We ran r2SCAN meta-GGA on Mg8AuGa2 in Immm, no. 71 and found that its ΔH_f is -0.2 eV/atom.
We ran r²SCAN+rVV10 on SrMnP in P4/nmm, no. 129 and found that its magnetic moment is 0.0 Bohr magnetons per atom.
We ran HSE06 hybrid DFT on Ti3O5F in P-1, no. 2 and found that its calculated band gap is 1.5 eV.
When Y2Cu2Ge3 in Cmcm is calculated with r2SCAN meta-GGA, the ΔH_f is -0.7 eV/atom.
We ran r2SCAN meta-GGA on cubic CsLiMoO4 and found that its nearest-neighbour bond length d(Mo–O) is 1.76 Å, its nearest-neighbour bond length d(Li–O) is 1.88 Å and its nearest-neighbour bond length d(Cs–O) is 3.50 Å.
When RhIrBi6 in P-1, no. 2 is calculated with r²SCAN+rVV10, the ΔH_f is 0.0 eV/atom.
We ran r²SCAN+rVV10 on RbPt2Se3 in R-3m, no. 166 and found that its number of electrons in occupied 4p states per Rb atom is 6.0, its barycentre of the filled part of the Rb 4p band referenced to the valence band edge E_v is -10.99 eV, its number of electrons in occupied 5d states per Pt atom is 8.7, its barycentre of the filled part of the Pt 5d band referenced to the valence band edge E_v is -2.60 eV, its number of electrons in occupied 4p states per Se atom is 4.5 and its barycentre of the filled part of the Se 4p band referenced to the valence band edge E_v is -3.07 eV.
We ran r2SCAN meta-GGA on Ca5YIn6 in Immm, no. 71 and found that its free-carrier plasma energy without interband screening is 5.01 eV, its lowest principal unscreened plasma frequency is 4.75 eV, its lowest plasmon frequency is 11.79 eV, its localised surface plasmon Q factor (−ε_1/ε_2) for 633 nm light is 0.34, its solar absorptivity of the opaque material is 36 % and its daylight transmittance of a 10 nm film is 26 %.
When Rb3LiCe2O6 in C2/m is calculated with HSE06 hybrid DFT, the calculated minimum direct energy gap is 4.35 eV, the calculated energy gap including spin-orbit interaction is 4.19 eV and the calculated spin-orbit-corrected direct band-gap energy is 4.24 eV.
We ran r2SCAN meta-GGA on LaScCu10 in Pmmm, no. 47 and found that its number of electrons in occupied 3d states per Cu atom is 9.7 and its E_F-referenced center of mass of the occupied Cu 3d partial DOS is -3.24 eV.
We ran r²SCAN+U on SrCrVO5 in C2/c and found that its absolute value of eQV_zz/h at the chromium nucleus is 51.4 MHz, its highest pure quadrupole resonance frequency of chromium is 25.7 MHz, its EFG V_zz (V) is 1.53 ×10²¹ V/m², its asymmetry parameter of the electric field gradient at V is 0.16, its absolute value of eQV_zz/h at the vanadium nucleus is 1.92 MHz and its highest pure quadrupole resonance frequency of vanadium is 0.410 MHz.
When C4H10Bi in P2_1/c, no. 14 is calculated with r²SCAN+rVV10, the nearest-neighbour bond length d(C–H) is 1.09 Å and the nearest-neighbour bond length d(C–Bi) is 2.29 Å.
We ran r²SCAN+U on CuMoF6 in P-1 and found that its absolute value of eQV_zz/h at the molybdenum nucleus is 5.76 MHz and its highest pure quadrupole resonance frequency of molybdenum is 1.58 MHz.
We ran r2SCAN meta-GGA on Nb6O in C2/m, no. 12 and found that its hyperbolic bandwidth is 0.00 eV and its average interband contribution to Im(ε) in the 800–2500 nm range is 51.
We ran r2SCAN meta-GGA on Zr6CuGa2 in P-62m, no. 189 and found that its average volume per atom is 20 Å^3/atom.
When KMnVBr6 in C2/c is calculated with r²SCAN+U+rVV10, the energy above the convex hull is 30 meV per atom and the density ρ is 3.73 g/cm^3.
We ran r²SCAN+rVV10 on GaPBr in R-3m, no. 166 and found that its EFG V_zz (Br) is 47.7 ×10²¹ V/m², its asymmetry parameter of the electric field gradient at Br is 0.00, its absolute value of eQV_zz/h at the bromine nucleus is 356 MHz and its highest pure quadrupole resonance frequency of bromine is 178 MHz.
We ran r2SCAN meta-GGA on MgVPt2 in P4/mmm, no. 123 and found that its density of states at the Fermi level is 0.41 per eV per atom.
We ran r²SCAN+rVV10 on BaAu4Bi2 in I4/mmm, no. 139 and found that its density of states at the Fermi level is 0.36 per eV per atom.
When Ti2Rh6H in Fm-3m is calculated with r2SCAN meta-GGA, the volume-normalised absorption cross-section of a small spherical particle in water over 400–700 nm is 6.4 μm²/μm³ and the volume-normalised absorption cross-section of a small spherical particle in water over 700–1350 nm is 2.9 μm²/μm³.
When SrIrVO6 in C2, no. 5 is calculated with r²SCAN shifted to the HSE06 gap, the calculated offset of the absorption onset above the band gap is 0.01 eV, the photon energy at which the direct absorption coefficient reaches 10 μm⁻¹ is 2.23 eV, the α_dir(589 nm) is 5.1 per μm and the ideal solar cell efficiency for a 0.5 μm thick absorber with direct absorption only is 25.1 %.
When NaIn3Cr2Cl9 in C2/m, no. 12 is calculated with HSE06 hybrid DFT, the calculated band gap is 0.5 eV.
When Ce2Pd21Si6 in Fm-3m, no. 225 is calculated with r2SCAN meta-GGA, the on-site magnetic moment m_Ce is 0.82 Bohr magnetons.
We ran r²SCAN+rVV10 on NaAgC5O5·2H2O in Pbcm, no. 57 and found that its average Bader volume of Na is 8.1 Å³, its average Bader volume of Ag is 19.4 Å³, its average Bader volume of H is 1.9 Å³, its average Bader volume of C is 6.7 Å³ and its average Bader volume of O is 16.9 Å³.